- Pt2GeSi in Pmc21, Sb substituting for Si, under +1% of biaxial strain in the (001) plane (on the ordered crystal's own axes), 25% Sb: PBE density of states within about 0.4 eV of the Fermi energy 0.292 states/eV per atom
- Ta4Se5S3, atomically thin sheet: PBEsol work function Φ 5.60 eV